First-principles data

Calculations on W2MoGe3Si3 (I4mm) with PET-OMAD-S (machine-learned potential) yield a bulk modulus K of 194 GPa.

With r²SCAN, we obtain for a neutral In vacancy defect (v$_{In}$) in LaInAl (P31m, no. 157) (27-atom cell, from the pure elements) an energy of formation of 1.91 eV.

With HSE, we obtain for a thin (100)-oriented layer of HfTa$_{2}$Al$_{2}$ (about 11 Å thick (on the ordered crystal's own axes), with In for the outermost Al) a calculated band gap of 0.00 eV.

Calculations on an I-for-Se substitution (I$_{Se}$) (site 1 of 2) in LaIr$_{4}$Se$_{8}$ (R$\bar{3}$m, no. 166) (1 in 16) with r²SCAN yield a ΔE$_{sub}$ of -0.30 eV.

Calculations on the (100) surface plane of K$_{4}$AgCl$_{5}$ (I4, no. 79) (14.3 Å film) with r²SCAN yield an EA of 1.74 eV.

Calculations on the (010) surface plane of LaYIrGa (Amm2, no. 38) (4.2 Å film) with BLYP yield a density of states within about 0.2 eV of the Fermi energy of 0.829 states/eV per atom.

With LDA, we obtain for MgHgCu$_{8}$P$_{4}$ (C2/m, no. 12) (remark: doubtful: it includes the strain energy of another functional's geometry) an E$_{form}$ of -0.04 eV/atom.

With HISS, we obtain for a Sc-for-Zr substitution (Sc$_{Zr}$) in ZrNi$_{2}$Si$_{2}$ (I4/mmm, no. 139) (1 in 5) a density of states within about 0.4 eV of the Fermi energy of 0.364 states/eV per atom.

Calculations on the (11$\bar{2}$0) surface plane of CaZn (R$\bar{3}$m, no. 166) (4.3 Å film) with HSE yield a workfunction of 2.97 eV.

Calculations on an O-for-S substitution (O$_{S}$) in BaAg$_{2}$SiSTe$_{3}$ (P1, no. 1) (1 in 4) with GGA-PBEsol yield a calculated width of the largest electronic gap close to E$_{F}$ of 0.713 eV and a calculated E$_{LUMO}$ − E$_{HOMO}$ of 0.713 eV.

Calculations on the (010) surface of V3Cu (Cmmm) (5.8 Å film) with PET-MAD-S 1.6 (machine-learned potential) yield a γ$_{surf}$ of 2.50 J/m2.

Calculations on a (11-20) film of Ru2Co2NiAl5 (about 8 Å thick (on the ordered crystal's own axes), with Ga for the outermost Al) with vdW-DF3-opt1 yield a density of states within about 0.2 eV of the Fermi energy of 0.665 states/eV per atom.

Calculations on CaYO$_{2}$Cl (C2/m, no. 12) with HSE yield a minimum distance between any two atoms of 2.206 Å.

Calculations on a neutral As vacancy defect (v$_{As}$) (site 4 of 7) in Ga$_{8}$As$_{7}$Sb (Pm, no. 6) (32-atom cell, from the pure elements) with LDA (remark: doubtful: it includes the strain energy of another functional's geometry) yield an energy of formation of 3.11 eV.

With LDA, we obtain for HfTiAsP (P$\bar{6}$m2, no. 187) a density of states within about 0.4 eV of the Fermi energy of 0.352 states/eV per atom.

With HSE, we obtain for Sr2HfTe4 (Pbam) a mean atomic volume of 35.0 Å³ per atom.

With LDA, we obtain for the (10$\bar{1}$0) surface plane of Ru$_{2}$Ir$_{2}$CuAl$_{3}$ (R$\bar{3}$m, no. 166) (6.1 Å film) (remark: doubtful: it includes the strain energy of another functional's geometry) a γ$_{surf}$ of 3.19 J/m2.

With r²SCAN, we obtain for a neutral Ru vacancy defect (Va$_{Ru}$) in VRu$_{4}$Ge$_{3}$ (I4/mmm, no. 139) (32-atom cell, from the pure elements) an energy of formation of 0.90 eV.

Calculations on SiN (silicon mononitride) (Pnnm, no. 58) with HSE yield a cell parameter a of 4.780 Å, a lattice parameter b of 7.220 Å, a cell length c of 2.879 Å, a mass per unit volume of 2.814 g cm⁻³, an average nearest-neighbour interatomic distance of 1.735 Å and an average distance from N to its 3 nearest neighbors of 1.738 Å. Experimentally, SiN (phase not stated) has a density of 3.17 g/cm³ (silicocyanogen, (Si2N2)x).

Calculations on Hg$_{4}$Mg$_{8}$Te$_{7}$SSe$_{4}$ (P3m1, no. 156) with MACE-MPA-0 (machine-learned potential) yield a bulk modulus K of 36 GPa.

With GGA-PBEsol, we obtain for the (10$\bar{1}$0) surface plane of Ta$_{3}$Nb$_{3}$Pt$_{2}$ (R32, no. 155) (4.2 Å film) a workfunction of 4.05 eV.

With r²SCAN, we obtain for the (110) surface plane of HfGe$_{2}$ (hafnium digermanide) (Cmcm, no. 63) (7.3 Å film) a density of states within about 0.2 eV of the Fermi energy of 0.435 states/eV per atom.

With GGA-PBEsol, we obtain for a Mn-for-Mo substitution (Mn$_{Mo}$) (next to 6 Al and 8 Mo) in Mo$_{4}$Al$_{3}$ (I4/mmm, no. 139) (1 in 20) a density of states within about 0.4 eV of the Fermi energy of 0.553 states/eV per atom.

Calculations on Nb$_{5}$Mo$_{4}$Cu (P4/mmm, no. 123) with GGA-PBEsol yield a lowest ω$_{opt}$(Γ) (< 0 if imaginary) of 52.41 cm⁻¹.

With GGA-PBEsol, we obtain for a neutral H interstitial defect (H$_{i}$) in MnV$_{2}$ZrO$_{6}$ (R3, no. 146) (40-atom cell, from the pure elements) an energy of formation of 1.18 eV.

Calculations on the (110) surface plane of Sc$_{4}$TiIn$_{5}$ (P4/mmm, no. 123) (4.4 Å film) with r²SCAN yield a magnetization M of 0.12 Bohr magnetons per atom.

Calculations on a Mo-for-Te substitution (Mo$_{Te}$) in α-tellurium(IV) oxide (P4$_{1}$2$_{1}$2, no. 92) (12.5% Mo) with r²SCAN (remark: doubtful) yield a calculated width of the largest electronic gap close to E$_{F}$ of 0.826 eV. Measurements on undoped TeO2 (P41212) find an optical gap of 3.5 eV.

With PET-OMat-S (machine-learned potential), we obtain for an As-for-Co substitution (As$_{Co}$) (6-fold site) in Hf$_{4}$Co$_{7}$Ge$_{6}$ (Im$\bar{3}$m, no. 229) (1 in 14) a ΔE$_{sub}$ of 3.11 eV.

Calculations on the (110) surface plane of Ti$_{2}$NbCo (P4/mmm, no. 123) (4.2 Å film) with LDA yield a workfunction of 3.72 eV.

With HSE12, we obtain for the (110) surface plane of BaSr$_{4}$Ca$_{8}$ (C2/m, no. 12) (5.2 Å film) a density of states within about 0.2 eV of the Fermi energy of 0.974 states/eV per atom.

With r²SCAN, we obtain for the (11$\bar{2}$0) surface plane of Ti$_{4}$AlSnC$_{2}$ (P$\bar{6}$m2, no. 187) (4.6 Å film) an average nearest-neighbour interatomic distance of 2.221 Å, a film thickness (nucleus to nucleus) of 3.166 Å and a minimum distance between any two atoms of 1.993 Å.

Calculations on SrMg5 (P4/mmm) with r²SCAN yield a cell parameter a of 3.638 Å and a cell length c of 12.11 Å.